According to BEEF-vdW, S1 Sc6 Sn2 (space group P-3m1) has a ΔH_f of -0.7 eV per atom.

At the revTPSS level, Be1 Mg1 Pb4 S6 (space group Cm) (remark: doubtful: it includes the strain energy of another functional's geometry) shows a ΔH_f of -0.7 eV per atom.

At the DFT-LDA level, Pb5Ge6C (space group Pm) (remark: doubtful: it includes the strain energy of another functional's geometry) shows a ΔH_f of 0.4 eV per atom.

According to DFT-LDA, Al1 Co5 Nb1 Pt1 (space group Amm2) (remark: doubtful: it includes the strain energy of another functional's geometry) has a ΔH_f of -0.2 eV per atom.